Task: estimate the MACE-MPA-0 (machine-learned potential) result for ZrTi$_3$Si$_3$Ge in Pm (ε$_{biax}$ = -1.2% in the (001) plane).
Answer: volume 16 Å³/atom

Q: What does PW91 give for WCo$_2$ in I4/mmm?
A: The calculated band gap E$_g$ is 0.0 eV.

Q: What does LDA give for copper(I) gallium oxide in Cmc2$_1$ (under uniaxial strain of +1.6% in the [001] direction) (remark: doubtful)?
A: The electronic DOS in a window of about ±0.2 eV centered on the Fermi energy is 0.184 states/eV per atom.

Task: estimate the PBE result for rhombohedral LaGaO3 in R-3c (on the lattice of GdGaO3).
Answer: mean nearest-neighbour distance 2.061 Å and avg. NN distance at the La site (6 neighbors) 2.584 Å

Task: estimate the r²SCAN result for CoNiSnSi in P4mm (ε$_{biax}$ = -1% in the (001) plane).
Answer: volume 14 Å³/atom

Q: What does PBE give for Cd$_2$SnSe$_3$ in P-3m1?
A: The electronic DOS in a window of about ±0.2 eV centered on the Fermi energy is 0.093 states/eV per atom, the Voigt–Reuss–Hill shear modulus is 24.73 GPa, the Young's modulus (Voigt–Reuss–Hill average) is 64.72 GPa, the C$_{11}$ is 89.11 GPa, the C$_{12}$ is 39.99 GPa and the C$_{13}$ is 41.43 GPa.

Q: What does LDA give for Hg$_2$TeS in Fmmm?
A: The volume is 24 Å³/atom.

Task: estimate the r²SCAN result for ZrPt6Si6 in P6/mmm.
Answer: E$_{form}$ -0.4 eV atom⁻¹